First-principles data

When an yttrium atom occupying an aluminum lattice site paired with a nitrogen atom occupying an oxygen lattice site in α-alumina (space group R-3c, No. 167) (charge 0, spin 1/2, about C1 symmetry, nucleus: O with 4 Al at 1.86 to 1.97 Å, 2.62 Å from the atom with the most spin) is calculated with DD-PBE0 on HSE06 geometries, the isotropic part of the ¹⁷O hyperfine tensor is -9.79 MHz, the ¹⁷O anisotropic HFCC A_aniso (A∥ = A_iso + 2A_aniso) is -5.44 MHz, the electric quadrupole interaction constant eQV_zz/h of O-17 is 2.45 MHz and the spin-up minus spin-down electron count in the atom's Voronoi cell is 0.029 electrons.
We ran HSE06 on a strontium atom occupying a zirconium lattice site paired with a carbon atom occupying an oxygen lattice site in monoclinic zirconia (space group P2_1/c, No. 14) (charge -1, spin 1/2, on the O site with 3 Zr at a mean 2.09 Å, about C1 symmetry, nucleus: O with 4 Zr at 2.13 to 2.27 Å, 2.71 Å from the atom with the most spin) and found that its isotropic part of the ¹⁷O hyperfine tensor is -5.72 MHz, its ¹⁷O anisotropic HFCC A_aniso (A∥ = A_iso + 2A_aniso) is -1.85 MHz, its electric quadrupole interaction constant eQV_zz/h of O-17 is -0.87 MHz, its quadrupole asymmetry parameter is 0.45, its spin-up minus spin-down electron count in the atom's Voronoi cell is 0.013 electrons and its s-orbital spin population in the atom's PAW sphere is 0.001 electrons.
We ran PBEsol on HSE06 geometries on Zr on Si's site next to interstitial Na in alpha-quartz SiO2 (space group P3221) (charge 0, spin 1/2, about C1 symmetry, nucleus: O with 1 Si at 1.58 Å, 1 Zr at 2.06 Å and 1 Na at 2.14 Å, 2.06 Å from the atom with the most spin) (remark: this charge is never the stable one) and found that its isotropic part of the ¹⁷O hyperfine tensor is -18.6 MHz, its ¹⁷O anisotropic HFCC A_aniso (A∥ = A_iso + 2A_aniso) is -2.71 MHz, its electric quadrupole interaction constant eQV_zz/h of O-17 is -3.31 MHz and its spin-up minus spin-down electron count in the atom's Voronoi cell is 0.047 electrons.
We ran HSE06 on a silicon atom occupying a hafnium lattice site paired with a niobium atom occupying a hafnium lattice site in monoclinic hafnium oxide (space group P2_1/c, No. 14) (charge 0, spin 1/2, about C1 symmetry, nucleus: O with 3 Hf at 2.11 to 2.24 Å and 1 Nb at 2.21 Å, 2.21 Å from the atom with the most spin) and found that its isotropic part of the ¹⁷O hyperfine tensor is 0.48 MHz, its ¹⁷O anisotropic HFCC A_aniso (A∥ = A_iso + 2A_aniso) is -3.96 MHz, its electric quadrupole interaction constant eQV_zz/h of O-17 is -1.06 MHz, its quadrupole asymmetry parameter is 0.53, its spin-up minus spin-down electron count in the atom's Voronoi cell is 0.032 electrons and its Np↑ − Np↓ in the atom's PAW sphere is 0.008 electrons.
We ran PBEsol on HSE06 geometries on silicon on the hafnium site paired with silicon on the hafnium site in hafnon (hafnium silicate) (charge -1, spin 1/2, about C1 symmetry, nucleus: O with 2 Si at 1.66 to 1.68 Å and 1 Hf at 2.51 Å, 2.9 Å from the atom with the most spin) (remark: this charge is never the stable one) and found that its isotropic part of the ¹⁷O hyperfine tensor is -43.8 MHz, its ¹⁷O anisotropic HFCC A_aniso (A∥ = A_iso + 2A_aniso) is -5.28 MHz, its electric quadrupole interaction constant eQV_zz/h of O-17 is -4.33 MHz and its spin-up minus spin-down electron count in the atom's Voronoi cell is 0.051 electrons.
We ran DD-PBE0 on HSE06 geometries on a tungsten atom occupying a hafnium lattice site in ordered Hf0.5Zr0.5O2 (space group Pc, No. 7) (polar orthorhombic phase, Hf and Zr in alternate (001) planes, charge -2, spin 1, about C1 symmetry, nucleus: O with 2 Zr at 2.12 to 2.24 Å, 1 W at 2.18 Å and 1 Hf at 2.24 Å, 2.18 Å from the atom with the most spin) (remark: this charge is never the stable one) and found that its isotropic part of the ¹⁷O hyperfine tensor is -4.17 MHz, its ¹⁷O anisotropic HFCC A_aniso (A∥ = A_iso + 2A_aniso) is 2.28 MHz and its spin-up minus spin-down electron count in the atom's Voronoi cell is 0.077 electrons.
When an interstitial hydrogen atom paired with an arsenic atom occupying a germanium lattice site in tetragonal germanium dioxide (charge +1, spin 1/2, about C1 symmetry, nucleus: O with 2 Ge at 1.87 to 1.92 Å and 1 As at 1.95 Å, 1.95 Å from the atom with the most spin) is calculated with r2SCAN on HSE06 geometries (remark: this charge is never the stable one; in a test radical the isotropic part was over 25% off the all-electron value), the isotropic part of the ¹⁷O hyperfine tensor is -114 MHz and the ¹⁷O anisotropic HFCC A_aniso (A∥ = A_iso + 2A_aniso) is -19.3 MHz.
We ran DD-PBE0 on HSE06 geometries on an oxygen vacancy paired with an yttrium atom occupying a zirconium lattice site in zircon-type ZrSiO4 (charge 0, spin 1/2, about Cs symmetry, nucleus: O with 1 Si at 1.61 Å and 2 Zr at 2.15 to 2.30 Å, 1.61 Å from the atom with the most spin, mean of 2 alike) (remark: this charge is never the stable one) and found that its isotropic part of the ¹⁷O hyperfine tensor is -31.3 MHz, its ¹⁷O anisotropic HFCC A_aniso (A∥ = A_iso + 2A_aniso) is -9.61 MHz, its electric quadrupole interaction constant eQV_zz/h of O-17 is -3.04 MHz and its spin-up minus spin-down electron count in the atom's Voronoi cell is 0.056 electrons.